DFT results

Within r2SCAN+D4, trigonal Sc2HfH6 (space group P-3m1) is found to have a bulk modulus K of 120 GPa.
monoclinic La3SbO3 (space group C2/c) (temperature: 300) was studied in Boltzmann equation in r2SCAN (remark: without scattering by electrons), where its mean κ_lat at T = 300 K obtained by solving the phonon Boltzmann equation with r2SCAN force constants equals 3.27 W m⁻¹ K⁻¹, its 300 K lattice thermal conductivity (LTC) in the lowest-κ direction from r2SCAN Boltzmann transport calculations equals 1.57 W m⁻¹ K⁻¹ and its highest-to-lowest directional ratio of lattice thermal conductivity κl at 300 K obtained by solving the BTE with r2SCAN force constants equals 2.65.